Computed values

Compound; Space group; System; Theory; Remark; Result
NbSSe; P-3m1, #164; phosphorus on the selenium site (P(Se)), 1 in 8; optB86b-vdW; -; density of states within about 0.4 eV of the Fermi level 0.696 states/eV per atom
CoTiSi; P-62m, #189; (10-10) surface, 10.4 Å film; MACE-MPA-0 (machine-learned potential); -; surface energy 2.70 J/m²
magnesium stannide; -; film with its surfaces parallel to the (111) planes, about 12 Å thick, with Hg for the outermost Mg; PBE; -; density of states within about 0.2 eV of the Fermi level 0.153 states/eV per atom
C15 Cu2Mg; -; neutral copper vacancy (V(Cu)), 24-atom cell, Cu-rich; PBE+D3(BJ); doubtful: it includes the strain energy of another functional's geometry; formation energy 1.43 eV